We ran r²SCAN on SrMgGe (P4/nmm) and found that its crystal density is 3.90 g/cm3, its decomposition energy (negative if stable) is -88 meV atom⁻¹, its cohesive energy per atom is 3.10 eV/atom and its DOS at EF is 0.02 per eV per atom.

We ran r²SCAN on Mo7MnGe8Si8 (I4mm) and found that its crystal density is 7.54 g/cm3, its decomposition energy (negative if stable) is 89 meV atom⁻¹, its cohesive energy per atom is 4.84 eV/atom and its DOS at EF is 0.09 per eV per atom.